crystal  case  method  remark  result
N dangling bond bonded to two Ga and one Al, close to the interface of Si<sub>3</sub>N<sub>4</sub> on polar Al<sub>0.25</sub>Ga<sub>0.75</sub>N faces  0.8 Å into the Al0.25Ga0.75N from interface 2, the N face, (000-1), of Al0.25Ga0.75N against Si3N4, total charge 0, reaction: N-H → bare N + H on a nearby anion  HSE06 + transition-state theory with a kT/h prefactor  one path at one site in one model; not checked against measurements  decadic logarithm of the forward rate constant in 1/s, corrected for zero-point energy, at 125 °C -8.6; decadic logarithm of the forward rate constant in 1/s, corrected for zero-point energy, at 400 °C 0.4; log10(k<sub>reverse</sub> [s⁻¹]) at 125 °C, incl. ZPE 3.3; log10(k<sub>reverse</sub> [s⁻¹]) at 400 °C, incl. ZPE 7.4
amorphous In-Zn oxide (In:Zn = 5:1)  In atom (bonded to 6 O; 3.71 Å from the defect) at an O vacancy with one H 2.8 Å away (charge -1; as H on metal; the missing O was bonded to 2 In and 1 Zn; the metals nearest to the vacant site are In at 1.8 Å, Zn at 1.9 Å, In at 2.5 Å, Zn at 2.7 Å and In at 3.6 Å)  r²SCAN  such values missed their lab check, which had only other elements; a learned potential made the glass; it may ionize in a larger cell; metals trap two of the electrons, and in HSE06 such forms are almost never as stable as charge +1  C_Q(¹¹⁵In) -228 MHz; quadrupolar asymmetry 0.17
Ti diffusion along the coincidence interface of Mo(110) with Ta-terminated WC-type TaN(0001)  periodic interface cell with 15:14 surface cells, 0.4° between the lattices, TaN strain 1.4% × -0.7%  PBEsol  the same calculation in r2SCAN missed its lab check; an idealized interface  activation energy for migration of the Ti–vacancy pair on Mo sites along [-111] 1.82 eV; activation energy for migration of the Ti–vacancy pair on Mo sites along [1-12] 1.47 eV
HfO2/SiO2 on Si(110)  Si dangling bond (backed by three Si, a centre of the Pb family) near the interface, 0.6 Å into the Si from interface 4, the lower (110) face of Si against SiO2, total charge 0, reaction: Si• + H2 → Si-H + H  LC-ωPBE  one path at one site in one model; the released atom ends up bonded, not free; the same calculation in HSE06 missed its lab check  initial-state energy relative to the isolated neutral dangling bond and gas-phase H<sub>2</sub> 0.07 eV; TS energy referenced to the separated reactants, neutral dangling bond and gas-phase H<sub>2</sub> 1.35 eV; formation energy of the final state from the neutral dangling bond and gas-phase H<sub>2</sub> -0.05 eV